Calculated properties

| Formula | Space group | Case | Functional | Remark | Result |
|---|---|---|---|---|---|
| Y2ZrBi2Se | P63/mmc | (11-22) surface | r²SCAN | - | work function 3.62 eV |
| Cu3YO3 | Im-3 | - | r²SCAN | - | formation energy -1.62 eV/atom |
| ordered Bi2Te0.5S2.5 | P21/m | - | r²SCAN | - | magnetic moment 0.00 μB/atom |
| NbTa2LaN6 | P21/c | - | r²SCAN | - | formation energy -1.35 eV/atom |
| Ba2Sn | Fm-3m | - | r²SCAN | - | shear modulus 11 GPa; Young's modulus 27 GPa |
| W4Na2O13 | P-1 | - | G0W0 from r2SCAN (with r2SCAN's spin-orbit coupling added) | - | calculated least direct gap by G0W0 with spin-orbit coupling 4.50 eV; calculated excess of the least direct gap over the band gap by G0W0 with spin-orbit coupling 0.03 eV |
| Fe16Mn7O32 | P-1 | - | HSE | the magnetic order is undecided | largest atomic moment 4.18 μB; magnetisation 0.48 T; lead of parallel spins over the best other order -185 meV per magnetic atom |
| AlZr2Sb2 | P1 | - | r2SCAN+rVV10 | - | energy above competing phases 38 meV/atom; cohesive energy 4.95 eV/atom; states at Fermi level 0.38 per eV per atom |
| Ta5B3 | Cmcm | - | r²SCAN | - | density 15.02 g/cm³; energy above competing phases 30 meV/atom; cohesive energy 7.96 eV/atom; states at Fermi level 0.40 per eV per atom |
| Fe4C | I4/mmm | - | r²SCAN | - | shear modulus 57 GPa; Young's modulus 154 GPa |
| SnFe2CdNa4O8 | C2/m | - | r²SCAN | - | magnetic moment 0.00 μB/atom |
| SnAl2Si2 | I41/amd | - | r²SCAN | - | magnetic moment 0.00 μB/atom |
| VSr2O4 | I4/mmm | - | r2SCAN+U | - | formation energy -3.01 eV/atom |
| Fe2Ni6O9 | P-31m | - | r2SCAN+U | - | bulk modulus 185 GPa |
| VMg3O4 | R-3m | - | r2SCAN+U | - | formation energy -2.82 eV/atom |
| MoYSbO7 | P-1 | - | r2SCAN+rVV10 | - | magnetic moment 0.00 μB/atom |